| crystal | symmetry | method | energy of formation [eV per atom] |
|---|---|---|---|
| MnNbSe$_{5}$ | P2$_{1}$/m | r2SCAN meta-GGA | -0.73 |
| Al$_{5}$W | P6$_{3}$22 | r2SCAN meta-GGA | -0.18 |
| As$_{27}$Ga$_{26}$Re | F$\bar{4}$3m | r²SCANh | -0.42 |
| KAl(SO4)2 | P-3m1 | r2SCAN meta-GGA | -2.02 |
| HoMgNi | P$\bar{6}$2m | r2SCAN meta-GGA | -0.28 |
| AgCuVO4 | Pnma | r²SCAN+U | -1.47 |
| GaNOZn | Pmn2$_{1}$ | r²SCAN+rVV10 | -1.19 |
| Sc3TaN4 | Cmmm | r²SCAN+rVV10 | -2.08 |